First-principles data

Ge in place of one Cu atom in the top plane of the Cu(111) surface was studied in BEEF-vdW on rescaled rev-vdW-DF2 geometries (remark: the same calculation in rev-vdW-DF2 missed its lab check on pure metals), where its ΔE_sub (Ge from Ge(s), Cu to Cu(s)) equals -0.51 eV and its solute segregation energy (zero at the corresponding site 4.1 Å deep, negative where this site is more stable) equals -0.56 eV.

Within rev-vdW-DF2, Mo in place of one Rh atom 5.2 Å below the Rh(110) surface (remark: this method missed its lab check on pure metals) is found to have a ΔE_sub (Mo from Mo(s), Rh to Rh(s)) of -1.02 eV.

substitutional Mn at a site 2.1 Å below the Mo(110) surface was studied in r²SCAN+rVV10 on rescaled rev-vdW-DF2 geometries (remark: the same calculation in rev-vdW-DF2 missed its lab check on pure metals), where its ΔE_subst with atomic Mn(g) as source and Mo(s) as sink equals -3.08 eV and its solute segregation energy (zero at the corresponding site 4.4 Å deep, negative where this site is more stable) equals -0.02 eV.

Within RPBE on rescaled rev-vdW-DF2 geometries, Al-terminated RuAl(100) with one Ru atom replaced by Al at a depth of 1.3 Å (remark: the same calculation in rev-vdW-DF2 missed its lab check on pure metals) is found to have a ΔE_sub (Al from Al(s), Ru to Ru(s)) of 1.08 eV and a solute segregation energy (zero at the corresponding site 4.3 Å deep, negative where this site is more stable) of 0.91 eV.

Within r²SCAN+rVV10 on rescaled rev-vdW-DF2 geometries, Hf substituting for one Ti atom at a depth of 1.0 Å in Si-terminated C54 TiSi₂(111) (cell edges a₀ < b₀ < c₀) (remark: the same calculation in rev-vdW-DF2 missed its lab check on pure metals; the clean surface is partly reconstructed) is found to have a ΔE_sub (Hf from Hf(s), Ti to Ti(s)) of 0.25 eV and a solute segregation energy (zero at the corresponding site 4.7 Å deep, negative where this site is more stable) of -0.11 eV.

Within BEEF-vdW on rescaled rev-vdW-DF2 geometries, Hf-substituted Ru(101̄0) (one host atom replaced in the top layer) (remark: the same calculation in rev-vdW-DF2 missed its lab check on pure metals) is found to have a ΔE_sub (Hf from Hf(s), Ru to Ru(s)) of -1.62 eV and a solute segregation energy (zero at the corresponding site 4.6 Å deep, negative where this site is more stable) of -0.86 eV.

Within r²SCAN+rVV10 on rescaled rev-vdW-DF2 geometries, Ge in place of one Ni atom 0.5 Å below the Ni/Si-terminated NiSi(111) surface (axes b < a < c) (remark: the same calculation in rev-vdW-DF2 missed its lab check on pure metals; a host atom moved far off its site) is found to have a Ge_Ni defect formation energy (μ_Ge from solid Ge, μ_Ni from ferromagnetic bulk Ni) of 0.88 eV and a solute segregation energy (zero at the corresponding site 4.0 Å deep, negative where this site is more stable) of -2.24 eV.

the NiAl(110) slab with one Ti atom substituted at the Ni site 0.2 Å below its Al/Ni-terminated surface was studied in r²SCAN+rVV10 on rescaled rev-vdW-DF2 geometries (remark: the same calculation in rev-vdW-DF2 missed its lab check on pure metals), where its Ti_Ni defect formation energy (μ_Ti from solid Ti, μ_Ni from ferromagnetic bulk Ni) equals 1.05 eV and its solute segregation energy (zero at the corresponding site 4.2 Å deep, negative where this site is more stable) equals -0.72 eV.

Within DFT (r2SCAN), Al substituting for W in amorphous W₅₀Si₂₀N₃₀ (site-averaged) (remark: not checked against measurements; a learned potential made the glass) is found to have a ΔE_sub, reference: bulk Al, bulk W of -0.37 eV.

Within rev-vdW-DF2, substitutional B at a top-layer Al site of the Al/Sc-terminated Al₃Sc(111) surface (off-site relaxation of B) (remark: this method missed its lab check on pure metals) is found to have a substitutional impurity formation energy (μ_B set by gaseous BH₃ minus 3/2 H₂, μ_Al by bulk solid Al) of 0.73 eV and a solute segregation energy (zero at the corresponding site 4.9 Å deep, negative where this site is more stable) of -0.24 eV.

S in place of one Pd atom 2.3 Å below the Pd(111) surface (S relaxes off the site) was studied in rev-vdW-DF2 (remark: this method missed its lab check on pure metals), where its E_sub (S from H₂S(g) − H₂(g), Pd to Pd(s)) equals -0.24 eV and its solute segregation energy (zero at the corresponding site 4.5 Å deep, negative where this site is more stable) equals -0.18 eV.

the Mo₃Si(110) slab with one Sn atom substituted at the Mo site 2.4 Å below its Si-terminated surface was studied in RPBE on rescaled rev-vdW-DF2 geometries (remark: the same calculation in rev-vdW-DF2 missed its lab check on pure metals; metastable, as a structure with a displaced host atom lies lower), where its energy to substitute tin for molybdenum, with solid α-tin and solid molybdenum as reservoirs equals 2.91 eV and its solute segregation energy (zero at the corresponding site 4.1 Å deep, negative where this site is more stable) equals 0.00 eV.

Within BEEF-vdW on rescaled rev-vdW-DF2 geometries, Ta in place of one Ir atom 4.4 Å below the Al/Ir-terminated IrAl(110) surface (remark: the same calculation in rev-vdW-DF2 missed its lab check on pure metals) is found to have a ΔE_sub (Ta from Ta(s), Ir to Ir(s)) of 2.91 eV.

Within rev-vdW-DF2, the Si-terminated (112) slab of tetragonal MoSi₂ with Cl substituted at one Si site 4.4 Å below the surface (remark: this method missed its lab check on pure metals) is found to have a substitution energy ΔE_sub (Cl source: HCl gas minus 0.5 H₂, Si sink: solid Si) of 3.52 eV.

Within RPBE on rescaled rev-vdW-DF2 geometries, As substituting for one Ir atom 4.6 Å beneath the stepped Ir(211) surface (remark: the same calculation in rev-vdW-DF2 missed its lab check on pure metals) is found to have a substitutional impurity formation energy (μ_As set by gaseous AsH₃ minus 3/2 H₂, μ_Ir by bulk solid Ir) of 1.21 eV.

one silver atom incorporated in MnP-type RhSi at the rhodium lattice site 0.5 Å below the (011) surface terminated by silicon (crystal axes b, a, c in order of increasing length) was studied in BEEF-vdW on rescaled rev-vdW-DF2 geometries (remark: the same calculation in rev-vdW-DF2 missed its lab check on pure metals), where its ΔE_sub (Ag from Ag(s), Rh to Rh(s)) equals 1.76 eV and its solute segregation energy (zero at the corresponding site 3.3 Å deep, negative where this site is more stable) equals -0.48 eV.

Within BEEF-vdW on rescaled rev-vdW-DF2 geometries, B in place of one Nb atom 1.2 Å below the Si-terminated NbSi2(10-12) surface (B relaxes off the site) (remark: the same calculation in rev-vdW-DF2 missed its lab check on pure metals; metastable, as the impurity lies lower away from the site) is found to have a substitutional impurity formation energy (μ_B set by gaseous BH₃ minus 3/2 H₂, μ_Nb by bulk solid Nb) of 2.42 eV.

Within BEEF-vdW on rescaled rev-vdW-DF2 geometries, Al in place of one Rh atom 0.2 Å below the Al/Rh-terminated RhAl(110) surface (remark: the same calculation in rev-vdW-DF2 missed its lab check on pure metals) is found to have a ΔE_sub (Al from Al(s), Rh to Rh(s)) of 1.17 eV.

the Si-terminated TaSi₂(101̄2) surface with one Si atom at 1.9 Å depth replaced by Ta was studied in BEEF-vdW on rescaled rev-vdW-DF2 geometries (remark: the same calculation in rev-vdW-DF2 missed its lab check on pure metals), where its ΔE_sub (Ta from Ta(s), Si to Si(s)) equals 1.77 eV and its solute segregation energy (zero at the corresponding site 4.2 Å deep, negative where this site is more stable) equals -0.07 eV.

Within RPBE on rescaled rev-vdW-DF2 geometries, the PtSi(011) slab with one Sn atom substituted at the Pt site 1.0 Å below its Si-terminated surface (axis convention b < a < c, Sn relaxes away from the substitutional site) (remark: the same calculation in rev-vdW-DF2 missed its lab check on pure metals) is found to have an energy to substitute tin for platinum, with solid α-tin and solid platinum as reservoirs of 1.29 eV.

Within r²SCAN+rVV10 on rescaled rev-vdW-DF2 geometries, the Al-terminated Al₃Ti(110) surface with one Al atom at 4.0 Å depth replaced by I (remark: the same calculation in rev-vdW-DF2 missed its lab check on pure metals) is found to have a substitution energy ΔE_sub (I source: HI gas minus 0.5 H₂, Al sink: solid Al) of 2.49 eV.

Mn in place of one W atom in the top plane of the W(110) surface was studied in r²SCAN+rVV10 on rescaled rev-vdW-DF2 geometries (remark: the same calculation in rev-vdW-DF2 missed its lab check on pure metals), where its ΔE_subst with atomic Mn(g) as source and W(s) as sink equals -3.55 eV and its solute segregation energy (zero at the corresponding site 4.4 Å deep, negative where this site is more stable) equals -0.68 eV.

the As_Si defect 3.1 Å beneath the Ni-terminated (100) surface of δ-Ni₂Si (crystal axes b, a, c in order of increasing length) was studied in r²SCAN+rVV10 on rescaled rev-vdW-DF2 geometries (remark: the same calculation in rev-vdW-DF2 missed its lab check on pure metals; the clean slab may be magnetic; run without spin, though it may be magnetic), where its substitutional impurity formation energy (μ_As set by gaseous AsH₃ minus 3/2 H₂, μ_Si by bulk solid Si) equals 0.42 eV.

one antimony atom incorporated at the ruthenium lattice site 2.2 Å below the ruthenium/silicon-terminated (110) surface of RuSi with the CsCl-type structure was studied in rev-vdW-DF2 (remark: this method missed its lab check on pure metals; metastable, as a structure with a displaced host atom lies over 1 eV lower), where its substitutional impurity formation energy (μ_Sb set by gaseous SbH₃ minus 3/2 H₂, μ_Ru by bulk solid Ru) equals 2.86 eV and its solute segregation energy (zero at the corresponding site 4.2 Å deep, negative where this site is more stable) equals -1.11 eV.

Within rev-vdW-DF2, Mo in place of one Co atom 0.1 Å below the Co/Si-terminated CoSi(100) surface (remark: this method missed its lab check on pure metals; the clean slab may be magnetic) is found to have a Mo_Co defect formation energy (μ_Mo from solid Mo, μ_Co from ferromagnetic bulk Co) of 1.30 eV.

Within RPBE on rescaled rev-vdW-DF2 geometries, the Si-terminated CoSi₂(111) surface with one Si atom at 4.5 Å depth replaced by Ru (remark: the same calculation in rev-vdW-DF2 missed its lab check on pure metals; the thin clean slab is slightly more stable with its upper planes slid) is found to have a ΔE_sub (Ru from Ru(s), Si to Si(s)) of 0.30 eV and a solute segregation energy (zero at the corresponding site 6.1 Å deep, negative where this site is more stable) of -0.02 eV.